Calculated properties

According to r²SCAN+rVV10, the band of the antisymmetric deformation of CH3 bonded to Si (6 modes per cell) at the reacting site before the step O-SiMe3* + ZnEt2 → O-ZnEt* + SiMe3Et (earlier: SiMe3(NMe2) binds at O-H and loses NMe2 as HNMe2) on α-cristobalite SiO2(101) with a single-silanol density of 4.9 nm⁻² (1.6 nm² per periodic cell) (remark: such values missed their lab check in r2SCAN+rVV10) has an intensity-weighted mean harmonic frequency of 1455 cm⁻¹ and a harmonic wavenumber after deuteration (H → D) of 1049 cm⁻¹.
According to DFT-PBEsol, the band of the in-plane vibration of H bonded to three Ru (the higher in wavenumber of 2 such; one mode per cell) at the reacting site before the step C5H5* + H* → CpH (earlier: CpH dissociates at a bond to H) on clean (0001) surface of ruthenium (1.0 nm² per periodic cell) (remark: such values missed their lab check in r2SCAN+rVV10) has a harmonic normal-mode frequency of 936 cm⁻¹.
According to rev-vdW-DF2, the band of the symmetric As-H stretch of AsH2 bonded to Ge (mixed with the Si-H stretch of SiH bonded to three Si; one mode per cell) at the reacting site after the step AsH3(g) → AsH2* + H* (at two bonded surface atoms (bare Ge and bare Ge)) on Si(110) covered with hydrogen except at the reacting site (1.3 nm² per periodic cell) (remark: the product may have lower forms) has a harmonic normal-mode frequency of 2073 cm⁻¹.
At the DFT-PBEsol level, the band of the O-H stretch of OH bonded to Ga (one mode per cell) at the reacting site after the step O-SiH3* + H2O → O-SiH2(OH)* + H2 (earlier: SiH3(NiPr2) binds at O-H and loses NiPr2 as HNiPr2) on amorphous InGaZnO4 with 6.9 OH/nm² (1.2 nm² per periodic cell) (remark: such values missed their lab check in r2SCAN+rVV10; one small patch, and a learned potential made the glass; the product may have lower forms) shows a harmonic normal-mode frequency of 3704 cm⁻¹.
According to PBEsol at r²SCAN's lattice, a complex of Zn replacing Ga and Si replacing Ga in GaN (charge 0, C1 symmetry, local vibrational mode: the highest of 8, mainly a stretch of N-Si) has a mode frequency (harmonic) of 809 cm⁻¹.
At the DFT-PBEsol level, the band of the symmetric N-H stretch of NH2 bonded to Si (one mode per cell) at the reacting site after the step N-H* + HfBr4 → N-HfBr3* + HBr on β-Si3N4(0001) with 6.0 NH2 and 6.0 NH per nm² (1.5 nm² cell) (remark: such values missed their lab check in r2SCAN+rVV10; the product may have lower forms) shows a harmonic normal-mode frequency of 3410 cm⁻¹.